| Crystal | Space group | Functional | Modulus of rigidity [GPa] | Elastic modulus [GPa] |
|---|---|---|---|---|
| Co₂AlGe (cobalt aluminum germanide) | Fm-3m, #225 | r2SCAN | 96 | 247 |